DFT (r2SCAN) run on Hf5ZnSb3 in P63/mcm finished: highest phonon energy = 27 meV